NbFeSe4 [P-6m2, #187], Ni_Fe, substitution level 1/4; DFT (LDA) (remark: doubtful: it includes the strain energy of another functional's geometry); substitution energy E_sub 0.55 eV
Al6MoTi [C2/m, #12], vanadium substitutional on Mo, substitution level 1/6; DFT-PBEsol; substitution energy E_sub 0.13 eV
SnZrBa2O6 [Fm-3m, #225], N_O, substitution level 1/24; DFT-PBE; substitution energy E_sub 5.35 eV
WTaS2Se2 [P-6m2, #187], Bi_Se, substitution level 1/8; rev-vdW-DF2; substitution energy E_sub 2.28 eV
rhombohedral perovskite potassium niobium oxide, Ta_Nb, substitution level 1/7; DFT-PBEsol; substitution energy E_sub -0.55 eV
VTi2HfO8 [Cmm2, #35], Cr_Ti (site 2 of 2), substitution level 1/4; DFT (r2SCAN); substitution energy E_sub 2.90 eV
LaAg2 [Imma], Cd substituting for Ag, 1 in 16; PET-MAD-S 1.6 (machine-learned potential); substitution energy E_sub -0.19 eV
NbSSe [P-3m1], P substituting for Se, 1 in 8; PBE+D3(BJ); substitution energy E_sub 1.56 eV
molybdenite (molybdenum disulphide) [P63/mmc, #194], As_S, +0.75% biaxial strain in the (0001) plane, 1/16 doping; r²SCAN+D3(BJ)-ATM+SOC; substitution energy E_sub 2.08 eV
Cd3Pd [Pm-3m, #221], Pt_Pd, substitution level 1/8; DFT-PBEsol; substitution energy E_sub 0.18 eV
Al6CuAg [Pmmm, #47], Ni_Cu, substitution level 1/4; SCAN (remark: doubtful: it includes the strain energy of another functional's geometry); substitution energy E_sub -0.63 eV
Ti2TaVSi4 [Pmm2], Nb substituting for V, 1 in 4; MACE-MPA-0 (machine-learned potential); substitution energy E_sub -0.19 eV